Simulation summary

Calculations on CoPt3 in Pm-3m, cubic with DFT-PBEsol yield an orbital moment of the most magnetic element of 0.055 μB. Calculations on Ca4CdSn2 in R-3m, rhombohedral (external pressure of 2 GPa) with PET-MAD-S 1.6 (machine-learned potential) yield a volume of 29.7 Å³ per atom. With DFT-HSE06, we obtain for zincblende CdTe in F-43m, cubic (shear strain of +3% between the [001] and [110] directions) a computed band gap of 1.42 eV. When unstrained CdTe (β, F-43m) is measured, the band gap is 1.44 eV (300 K). Calculations on In2Sc3AlN6 in Pm, monoclinic with DFT-PBEsol yield a computed smallest direct gap of 1.476 eV. With DFT-HSE06, we obtain for Na2CuF4 in P2_1/c, monoclinic (-1.2% isotropic strain within the (010) plane) a computed band gap of 4.87 eV. With DFT-PBEsol, we obtain for AgZn5 in Cmmm a density of states within about 0.2 eV of the Fermi level of 0.287 states/eV per atom. With PET-OMAD-S (machine-learned potential), we obtain for WAs in Cmcm, orthorhombic (+1.5% isotropic strain within the (001) plane) a volume of 15.8 Å³ per atom. Calculations on Mn2CuCoSe4 in P-42m, tetragonal with DFT-PBEsol (remark: doubtful) yield a magnetic moment of 0.75 μB per atom. With TASK, we obtain for Zr4N2O5 in I4cm, tetragonal a hole mass (harmonic mean over directions) of 1.637 m_e. Calculations on Ba2CdSe2F2 in P-4m2 (+2.4% shear strain between [100] and [001]) with DFT-HSE06 yield an onset of strong absorption (10 per μm) of 3.887 eV, a reflectance at 589 nm of 13.90 %, a refractive index at 589 nm of 2.189, an extinction coefficient at 589 nm of 0.000, a refractive index at 193 nm of 2.213 and an extinction coefficient at 193 nm of 1.525. With DFT-r2SCAN, we obtain for Mg2HfZrRh2Ga2 in Fmm2, orthorhombic a density of states within about 0.4 eV of the Fermi level of 0.445 states/eV per atom. Calculations on K2TlScCl6 in P4/mmm, tetragonal with DFT-r2SCAN yield a formation energy of -1.90 eV per atom. With PET-OMat-S (machine-learned potential), we obtain for Tl3MnCl5 in I4/mcm a lowest optical phonon at the zone centre (negative if imaginary) of -40.55 cm⁻¹. Calculations on RbMg4As3 in P4/mmm, tetragonal (fixed RbMg4Sb3 cell) with PBEsol+D3(BJ) yield an electron effective mass of 0.11 electron masses. Calculations on SrMgSi in Pnma, orthorhombic (+2% [100] uniaxial strain) with DFT-HSE06 yield a longest distance from Mg to its first shell of neighbours of 2.955 Å and a mean transverse strain of -0.364 %. With DFT-PBEsol, we obtain for UGa in Cmmm, orthorhombic (unrelaxed symmetry: Cmcm) a formation energy of 0.11 eV per atom. Calculations on Pb2VO4 in I4/mmm with optB86b-vdW yield a magnetic moment of 0.14 μB per atom. Calculations on AlBN2 in P3m1, trigonal (+1.5% equibiaxial strain in (0001), other strain components zero) with GW (G0W0@PBE) yield a computed band gap of 5.70 eV. With MACE-MPA-0 (machine-learned potential), we obtain for BaSnBi2 in Cmcm, orthorhombic (+3% equibiaxial strain in (100), other strain components zero) an energy relative to the unstrained cell of 13.43 meV/atom and a mean in-plane stress, positive in tension of 1.861 GPa. With SevenNet-0 (machine-learned potential), we obtain for Mo10CuAgAl4 in I-42m a shear modulus (Hill average) of 70.69 GPa, a Young's modulus (Hill average) of 189.2 GPa, an elastic constant C11 of 295.6 GPa, an elastic constant C12 of 198.2 GPa, an elastic constant C13 of 101.7 GPa and an elastic constant C33 of 362.8 GPa. Calculations on CO2 in Pbcn, orthorhombic (external pressure of 1.5 GPa) with G0W0+BSE yield a binding energy of the lowest direct exciton of 4.198 eV and a refractive index at 589 nm with excitons of 1.473. In experiments on CO2 (cubic) at ambient pressure, the refractive index is 1.4 (at 589 nm, solid CO2). Calculations on C8H5ClAs4 in P-1 with PET-OMat-S+D3(BJ) (machine-learned potential) (remark: doubtful: it relaxed to a cell whose proportions differ from the given one's by over 8%) yield a volume of 13.7 Å³ per atom. With DFT-r2SCAN, we obtain for AgGaO2 in Pna2_1, orthorhombic (-0.5% isotropic strain within the (100) plane) a longest distance from Ga to its first shell of neighbours of 1.853 Å and a strain normal to the (100) plane of 0.955 %. Calculations on BaCu2Ge in P6_3/mmc, hexagonal with DFT-r2SCAN yield a density of states within about 0.2 eV of the Fermi level of 0.379 states/eV per atom.